Computed values

Within r2SCAN, orthorhombic ScPt$_2$Si [Cmcm, orthorhombic] is found to have a formation enthalpy of -1.21 eV per atom.

δ-WN [P-6m2] was studied in r2SCAN, where its formation enthalpy equals -0.15 eV per atom. In experiments on it, the formation enthalpy is -24.5 kJ/mol (δ, WC-type, 298 K).

Within r2SCAN, monoclinic Y$_2$Cr$_2$C$_3$ [C2/m, monoclinic] is found to have a formation enthalpy of -0.35 eV per atom.

Within r2SCAN, ZnSc2Se4 [Fd-3m] is found to have a formation enthalpy of -1.64 eV per atom.

Fe8Co2Ga [C2/m] was studied in r2SCAN, where its formation enthalpy equals -0.09 eV per atom.

perovskite SrHfS3 [Pnma] was studied in r2SCAN, where its formation enthalpy equals -2.09 eV per atom.

Within r2SCAN+rVV10, tetragonal In$_2$AlP$_3$ [I-4m2, tetragonal] is found to have a formation enthalpy of -0.46 eV per atom.

cubic Fe$_3$Ge [Pm-3m, cubic] was studied in r2SCAN, where its formation enthalpy equals -0.08 eV per atom.

hexagonal Zr$_6$CoBi$_2$ [P-62m, hexagonal] was studied in r2SCAN, where its formation enthalpy equals -0.40 eV per atom.